Calculated properties

a search for surface states (r2SCAN) predicts that SrSiN2 (#14) has a theoretical reach of filled surface states into the gap of 0.00 eV.
r2SCAN+rVV10 gives the (001) facet of Zr3GeO8 (#121) a semilocal electron affinity of 3.39 eV and a semilocal ionisation energy of 7.98 eV.
r²SCAN gives Cu2BeSiTe4 (I-42m) an electronic permittivity by r2SCAN of 10.77.
r²SCAN predicts that GaCuGeS3 (#1) (NM calculation) has a volume of 21.9 Å³/atom.
r²SCAN predicts that a single arsenic impurity atom in V2TiC2 (#71) has a heat of solution of As on C's site of 2.52 eV, a heat of solution of As on C's site at saturation of 4.05 eV and a change of volume by one atom of As on C's site of 13.8 Å³.
r²SCAN predicts that the (111) surface of UHfNb2C4 (P2/m) has a work function of 3.00 eV.
HSE06 predicts that HgAg2SiO4 (#82) has a theoretical band gap of 0.64 eV.
r²SCAN gives PtIrLa3 (#146) a formation energy of -0.90 eV/atom.